formula  symmetry  functional  shear elastic modulus [GPa]  Young's modulus (Y) [GPa]
CaB2N2H10  C2  r2SCAN+rVV10  9  24
SnIr2Sb  Pmc21  r2SCAN+rVV10  67  177
KTeS3  P-1  r²SCAN  7  19
Lu4Sr3O9  R32  r²SCAN  57  150